{"compound": "Pd3Ta2S8", "space_group": "P-3m1", "method": "rVV10", "remark": "without LO-TO splitting", "maximum zone-center phonon frequency (no LO-TO splitting) [cm^-1]": 461}
{"compound": "CsMg4SbAs2", "space_group": "P4/mmm", "system": "(100)-plane biaxial strain: +2%, cell clamped out of plane", "method": "PET-OMat-S (machine-learned potential)", "ΔE vs. the undeformed cell [meV per atom]": 3.917, "mean in-plane stress σ_∥ (positive = tensile) [GPa]": 1.027}
{"compound": "Ti6Fe5Al", "space_group": "Immm", "method": "DFT-r2SCAN", "atomic volume [Å^3/atom]": 13.2}
{"compound": "BiOI", "system": "atomically thin sheet, biaxial in-plane strain ε = +0.75%", "method": "DFT-r2SCAN", "mean nearest-neighbour (NN) spacing [Å]": 2.703, "z_max − z_min of the atomic positions [Å]": 6.126, "d_min(Bi–first shell) [Å]": 2.354, "longest center-to-vertex distance in the Bi coordination polyhedron [Å]": 2.354}
{"compound": "Ca8Co", "space_group": "Fm-3m", "method": "DFT-r2SCAN", "atomic volume [Å^3/atom]": 38.4}
{"compound": "Hf3CoNi2Si3", "space_group": "P3m1", "method": "SevenNet-0 (machine-learned potential)", "C44 [GPa]": 54.57, "ν_H": 0.396, "speed of sound (longitudinal, polycrystalline) [km s⁻¹]": 4.695, "polycrystalline transverse sound velocity [km s⁻¹]": 1.946, "elastic-constant Debye temperature T_D [K]": 258.6}
{"compound": "PtNi7", "space_group": "P-6m2", "method": "DFT-PBEsol", "remark": "without LO-TO splitting", "maximum zone-center phonon frequency (no LO-TO splitting) [cm^-1]": 291}
{"compound": "W2MoSe3STe2", "space_group": "P1", "system": "Cm order with 42% unlike pairs", "method": "M06-SX", "calculated band gap E_g [eV]": 1.49}
{"compound": "NbRu4Al3", "space_group": "I4/mmm", "method": "optB88-vdW", "remark": "doubtful: it includes the strain energy of another functional's geometry", "configurational energy (P4/mmm ordering taken as zero) [meV per atom]": 19.00}
{"compound": "Zr2FeIr2CoAl2", "space_group": "P-4m2", "system": "constrained to the Ti2FeIr2CoAl2 lattice", "method": "DFT-PBEsol", "D(E) averaged from about 0.2 eV below to about 0.2 eV above E_F [states/eV per atom]": 0.360, "spin polarization P close to the Fermi level [%]": -8.78, "largest atomic spin magnetic moment [μB]": 0.758}
{"compound": "MoOs3", "space_group": "Pmmn", "method": "DFT-PBEsol", "atomic volume [Å^3/atom]": 14.2}
{"compound": "RbK2Cu3P2", "space_group": "R-3m", "method": "DFT-HSE06", "atomic volume [Å^3/atom]": 24.4}
{"compound": "Ga2AlP3", "space_group": "F222", "method": "DFT-r2SCAN", "D(E) averaged from about 0.2 eV below to about 0.2 eV above E_F [states/eV per atom]": 0.307}
{"compound": "LaKF4", "space_group": "P4/mmm", "system": "constrained to the LaAgF4 lattice", "method": "PBEsol+U+D3(BJ)", "compression modulus [GPa]": 84}
{"compound": "Pb4SSe3", "space_group": "R-3m", "system": "constrained to the Ba4SSe3 lattice", "method": "revPBE0", "calculated band gap E_g [eV]": 2.03}
{"compound": "Cs4CrSnBr12", "space_group": "R-3m", "method": "TM", "D(E) averaged from about 0.4 eV below to about 0.4 eV above E_F [states/eV per atom]": 0.861, "spin polarization P close to the Fermi level [%]": 26.54, "largest atomic spin magnetic moment [μB]": 2.475}
{"compound": "Mg2Nb2O7", "space_group": "C2/m", "method": "rMS-RPBEl", "average electron effective mass [m_0]": 2.09}
{"compound": "HgSnSTe", "space_group": "P2/m", "method": "PET-OMAD-S (machine-learned potential)", "polycrystalline shear modulus in the Voigt-Reuss-Hill approximation [GPa]": 21.92, "VRH-averaged elastic modulus E [GPa]": 57.93, "ν_H": 0.321, "speed of sound (longitudinal, polycrystalline) [km s⁻¹]": 3.239, "polycrystalline transverse sound velocity [km s⁻¹]": 1.663, "elastic-constant Debye temperature T_D [K]": 189.4}
{"compound": "C6H10Cl4N4Sn", "space_group": "P-1", "system": "external pressure of 1 GPa", "method": "HSE06+D3", "a-axis lattice constant [Å]": 7.029, "length of lattice vector b [Å]": 7.155, "c-axis lattice parameter [Å]": 7.324, "crystallographic density D_x [g/cc]": 2.055, "mean nearest-neighbour (NN) spacing [Å]": 1.283, "d_min(H–first shell) [Å]": 1.038}
{"compound": "UCo2Si2", "space_group": "Fmmm", "system": "+3% biaxial strain in the (001) plane", "method": "mBEEF", "net spin moment [μB per atom]": 0.26}
{"compound": "MnCo2Ni", "space_group": "P4/mmm", "method": "DFT-PBEsol", "remark": "not the ground state; doubtful", "C13 [GPa]": 211.4, "C33 [GPa]": 412.6, "C44 [GPa]": 195.4, "ν_H": 0.271, "speed of sound (longitudinal, polycrystalline) [km s⁻¹]": 7.077, "polycrystalline transverse sound velocity [km s⁻¹]": 3.969}
{"compound": "B8 BaO", "system": "external pressure of 8 GPa", "method": "DFT-PBEsol", "calculated band gap E_g [eV]": 2.26, "lab value": "BaO (Fm-3m) at ambient pressure: band gap 4.2 eV (single crystal)"}
{"compound": "Pb4SrTe5", "space_group": "R-3m", "system": "+1.6% biaxial strain parallel to (0001)", "method": "PBE0", "calculated minimum direct band gap [eV]": 2.101}
{"compound": "TaMo8", "space_group": "I4/mmm", "method": "DFT-PBEsol", "atomic volume [Å^3/atom]": 15.5}